Simulation summary

When BaSrC$_{3}$ (space group Cm, No. 8) (temperature: 300, carriers: electrons, doping: 19) is calculated with AMSET in r2SCAN with spin-orbit coupling, the mobility of electrons at 300 K by AMSET is 26 cm²/(V s), the Seebeck coefficient with 10¹⁹ electrons per cm³ at 300 K by AMSET is -250 μV/K and the peak power factor with electrons at 300 K by AMSET is 7.7 μW/(cm K²).